Task: estimate the RPBE on r²SCAN geometries result for W vacancy diffusion in tungsten (W) (Im-3m) (host-atom diffusion) (remark: not checked against measurements).
Answer: migration barrier (in all three dimensions) 1.68 eV

Q: What does LAK on r²SCAN geometries give for an In atom (neighbours O at 2.19, 2.19, 2.22, 2.25 and 2.31 Å; H at 1.75 Å; nearest metal Zn at 2.94 Å; 1.75 Å from the defect) at interstitial H (charge -1; as H on metal; nearest metals In at 1.8 Å, Ga at 2.2 Å, Ga at 2.7 Å, Zn at 3.1 Å and In at 3.1 Å) in amorphous multicomponent oxide with In, Ga and Zn cations in a mole ratio of 1:2:1 (remark: such values missed their lab check, which had only other elements; a learned potential made the glass; usually not the lowest form at this charge)?
A: The quadrupole coupling C_Q of ¹¹⁵In is -323 MHz and the field-gradient asymmetry η is 0.21.

Q: What does DD-r²SCAN give for Ni_Si in silicon (Si) (spin magnetic moments of 1 and 0 μB in charge states +1 and 0, respectively) (remark: the spin is unsure; a lower electronic state was found; such values missed their lab check)?
A: The relaxation energy (charge +1, from the geometry of charge 0) is 0.12 eV, the Huang Rhys factor (charge +1, from the geometry of charge 0) is 10, the effective phonon energy (charge +1, along the +1/0 configuration coordinate) is 12 meV, the relaxation energy (charge 0, from the geometry of charge +1) is 0.13 eV, the Huang Rhys factor (charge 0, from the geometry of charge +1) is 8.1 and the effective phonon energy (charge 0, along the +1/0 configuration coordinate) is 16 meV.

Task: estimate the ωB97M-V//ωB97X-D3(BJ) result for gaseous LaBr2 (name: lanthanum dibromide).
Answer: La 6s share of the extra electron's orbital in the relaxed anion 68 %, La 5d share of the extra electron's orbital in the relaxed anion 24 %, share of the extra electron's orbital in the relaxed anion that lies outside the free atoms' occupied shells 7 % and root-mean-square radius of the extra electron's orbital in the relaxed anion 2.6 Å

Task: estimate the r²SCAN+rVV10//rev-vdW-DF2 result for CH3 adsorbed on the (0001) face of ruthenium with an existing adlayer of 1.9 EtCp/nm² (supercell area of 1.59 nm²) (remark: the same calculation in rev-vdW-DF2 missed its lab check on clean surfaces; the clean surface's cell may differ in width).
Answer: change in adsorption energy from the clean surface (positive if weaker) 0.24 eV

Q: What does transition-state theory on r²SCAN+rVV10 give for the reaction O-H* + Ti(NMe2)4 → O-Ti(NMe2)3* + HNMe2 (Ti(NMe2)4 = tetrakis(dimethylamido)titanium) on amorphous HfO2 with 6.7 OH per nm² (1.19 nm² cell, gas at 10 Pa) (remark: this method missed its lab check on sticking probabilities; includes a rearrangement of the surface; one patch of a glass that a learned potential made; other bonds change too)?
A: The log10 of the net rate per site in s⁻¹, ignoring competing reactions (150 °C) is 4.2, the log10 of the net rate per site in s⁻¹, ignoring competing reactions (250 °C) is 4.2, the log10 of the net rate per site in s⁻¹, ignoring competing reactions (350 °C) is 4.1 and the log10 of the net rate per site in s⁻¹, ignoring competing reactions (450 °C) is 4.1.

Q: What does harmonic transition-state theory on rev-vdW-DF2 give for the elementary step cyclo[CCCH2CH2CHCHCH2CH]* + O* -> cyclo[CCCH2CHCHCHCH2CH]* + OH* on the Rh(211) surface (remark: this method missed its lab check on barriers)?
A: The log10 of the forward rate constant in s⁻¹ (200 °C, per site at unit coverages) is -1.3, the log10 of the forward rate constant in s⁻¹ (300 °C, per site at unit coverages) is 1.2, the log10 of the forward rate constant in s⁻¹ (400 °C, per site at unit coverages) is 3.0 and the log10 of the backward rate constant in s⁻¹ (300 °C, per site at unit coverages) is -1.0.

Q: What does scalar-relativistic Hartree-Fock give for an isolated Ru⁰–Tl⁰ atom pair (lowest-lying state found, measured from the free-atom dissociation limit) (remark: not checked against measurements; lacks spin-orbit coupling, which matters here)?
A: The interaction energy (1.8 Å apart) is 12.23 eV, the interaction energy (2 Å apart) is 5.373 eV, the interaction energy (2.2 Å apart) is 2.266 eV and the interaction energy (2.4 Å apart) is 0.764 eV.

Task: estimate the optB86b-vdW on r²SCAN geometries result for vacancy-assisted Na migration in molybdenum (Mo) (Im-3m) (substituting for Mo, as a complex with a vacant Mo site) (remark: not checked against measurements).
Answer: migration barrier (in all three dimensions) 1.24 eV, top of the highest hop in which the guest moves (above the lowest guest-vacancy pair) 0.31 eV and solute-vacancy binding energy (positive if they attract) 0.28 eV

Q: What does r²SCAN give for a hydroxyl's O at interstitial H (charge -1; with two electrons trapped on metals) in amorphous In-Zn-O with In:Zn = 1:2 (remark: such values missed their lab check; a learned potential made the glass; most sites may ionize in a larger cell; some sites include a lasting rearrangement of the glass; most sites are probably less stable than at charge +1)?
A: The size of the quadrupole coupling C_Q of ¹⁷O (mean over 8 sites) is 5.41 MHz, the size of the quadrupole coupling C_Q of ¹⁷O (lowest of 8 sites) is 3.56 MHz, the size of the quadrupole coupling C_Q of ¹⁷O (highest of 8 sites) is 6.58 MHz and the scatter (1σ) of the size of the quadrupole coupling C_Q of ¹⁷O (over 8 sites) is 1.12 MHz.

Q: What does r²SCAN give for tetragonal SnO2 (P42/mnm) with 6.25% of the Sn atoms replaced by As (1.7×10²¹ cm⁻³) (periodic neutral impurities, r2SCAN lattice of the undoped host, spin-orbit coupling neglected) (remark: the same calculation in HSE06 missed its lab check; the mass is rough, as the band is strongly mixed)?
A: The optical effective mass of the electrons is 0.474 m_e and the unscreened plasma energy is 2.24 eV.

Task: estimate the HSE06 on r²SCAN+rVV10 geometries result for Ga-doped monoclinic ZrO2 (P21/c) with Ga on 6.25% of cation sites and charge-compensating vacancies on 1.56% of O sites (epitaxial constraint: polar phase (001), biaxial strain +3%, orientation of lowest energy for this phase, 1 SQS, Zr30Ga2O63) (remark: not checked against measurements).
Answer: calculated band gap (counting any defect levels) 5.25 eV